Calculated properties

With r2SCAN, we obtain for CaOs2O6 (space group P-31m) a mean atomic volume of 12.9 Å³/atom.
Calculations on LiO6Si2Ti pyroxene with r2SCAN+U shifted to the HSE06 gap yield a static refractive index n(0) of 1.73, a high-frequency dielectric constant ε∞ of 2.98, an index of refraction at 589 nm of 1.76, a long-wavelength Δn of 0.026, a Δn(589 nm) of 0.034 and an Abbe coefficient of 26.
With r2SCAN, we obtain for orthorhombic FeNbV (space group Imma, #74) a Nb 4d orbital occupancy per atom of 4.3, a centroid of the occupied Nb 4d PDOS (EF = 0) of -2.04 eV, a V 3d orbital occupancy per atom of 3.9, a centroid of the occupied V 3d PDOS (EF = 0) of -1.88 eV, a Fe 3d orbital occupancy per atom of 6.7 and a centroid of the occupied Fe 3d PDOS (EF = 0) of -2.60 eV.
Calculations on tetragonal Cu5Pd2Pt (space group I4/mmm, #139) with r2SCAN yield a bare conduction-electron plasma energy Ep of 5.30 eV, a smallest principal value of unscreened ħω_p of 5.11 eV, a plasmonic figure of merit −ε′/ε″ at 633 nm of 0.61, a total solar absorptance of an opaque surface of 31 %, a T_vis of a 10 nm film of 27 % and a hyperbolic bandwidth of 0.00 eV.
Calculations on tetragonal CMgSc2Zr (space group P4/mmm, #123) with r2SCAN yield an incompressibility of 99 GPa.
With HSE06, we obtain for triclinic Ba3Cr2O7 (space group P-1, #2) a largest absolute integrated magnetization in any Cr atomic sphere of 1.69 μ_B.
With r2SCAN+rVV10, we obtain for tetragonal At2Cl2Cs2Pb (space group I4/mmm, #139) a zz component of the Cs electric-field-gradient tensor in its principal axis system of 0.82 ×10²¹ V/m², a quadrupole asymmetry parameter for cesium of 0.00, an unsigned quadrupole coupling constant (QCC) of Cs of 0.068 MHz, a highest-frequency Cs NQR line of 0.014 MHz, a zz component of the Pb electric-field-gradient tensor in its principal axis system of -22.6 ×10²¹ V/m² and a quadrupole asymmetry parameter for lead of 0.00.
With r2SCAN, we obtain for tetragonal AgAl4Ba2Ge3 (space group P-4m2, #115) a bare conduction-electron plasma energy Ep of 3.50 eV, a smallest principal value of unscreened ħω_p of 1.50 eV, a lowest plasmon excitation energy of 12.39 eV, a total solar absorptance of an opaque surface of 41 %, a T_vis of a 10 nm film of 21 % and a hyperbolic bandwidth of 0.00 eV.
With r2SCAN, we obtain for CaNiCu2 (space group R-3m) a zz component of the Ca electric-field-gradient tensor in its principal axis system of -3.57 ×10²¹ V/m², a quadrupole asymmetry parameter for calcium of 0.00, an unsigned quadrupole coupling constant (QCC) of Ca of 3.52 MHz, a highest-frequency Ca NQR line of 0.754 MHz, a zz component of the Ni electric-field-gradient tensor in its principal axis system of 0.86 ×10²¹ V/m² and a quadrupole asymmetry parameter for nickel of 0.00.
With r2SCAN, we obtain for tetragonal InS5Sn4 (space group I4/m, #87) a heat of formation of -0.41 eV atom⁻¹.
Calculations on monoclinic Ag5F6Li (space group C2/m, #12) with r2SCAN yield an electron DOS effective mass of 0.47 m₀, a 300 K effective density of conduction-band states NC of 8.2e+18 cm^-3, a ΔE to next CB of 4.69 eV, an effective hole mass of 2.4 m₀, a valence band DOS mass of 5.8 m₀ and a Nv at room temperature of 3.5e+20 cm^-3.
With r2SCAN, we obtain for tetragonal LaMg4Y5 (space group P4/mmm, #123) an incompressibility of 38 GPa.